Simulation summary

Formula; Symmetry; Case; Theory; Remark; Energy of formation [eV]
hexagonal GeSb4Te7; P-3m1; neutral Te vacancy (site 1 of 4), 36-atom cell, from the pure elements; PET-OMAD-S (machine-learned potential); doubtful: it includes the strain energy of another functional's geometry; 1.38
HfZr7N8; C2/m; neutral zirconium vacancy (site 3 of 4), 32-site supercell, all Δμ = 0 relative to the elemental phases; r2SCAN meta-GGA; doubtful; 2.32